We ran PBE on a neutral Mg-on-Zn antisite in MgZnO2 (P3m1) (36-atom cell, from the pure elements) (remark: doubtful: it includes the strain energy of another functional's geometry) and found that its ΔEf is -2.3 eV.